First-principles data

| compound | space group | theory | incompressibility [GPa] |
|---|---|---|---|
| Sr2CaBiN | P4/mmm | r2SCAN+rVV10 | 53 |
| C$_4$H$_2$KN$_3$O | P2$_1$/c | r2SCAN+rVV10 | 21 |
| La$_4$CoNi | P2$_1$/m | r²SCAN | 40 |
| SrCaGe | Pnma | r²SCAN | 36 |
| LaPdSbO$_6$ | P312 | r²SCAN | 147 |
| Mg$_4$In$_3$ | Immm | r²SCAN | 46 |
| Mg$_4$In$_2$Ga$_3$ | C2/m | r²SCAN | 50 |
| wurtzite-derived Mg$_2$PN$_3$ | - | r²SCAN | 162 |